{"compound": "Mg2ZnO3", "space_group": "I4/mmm", "system": "+0.8% biaxial strain in the (001) plane", "method": "SevenNet-0 (machine-learned potential)", "mean atomic volume [Å³ per atom]": 9.9}
{"compound": "Nb7Co6B2C6", "space_group": "P6/m, no. 175", "method": "DFT (PBE)", "mean atomic volume [Å³ per atom]": 11.4}
{"compound": "Al5P4As", "space_group": "I-4", "system": "-1% biaxial strain in the (001) plane", "method": "PET-OMAD-S (machine-learned potential)", "mean atomic volume [Å³ per atom]": 20.7}
{"compound": "In2Ga2N3As", "space_group": "Pm, no. 6", "system": "under uniaxial strain of +1.5% in the [100] direction", "method": "GFN1-xTB (tight binding)", "mean atomic volume [Å³ per atom]": 17.1}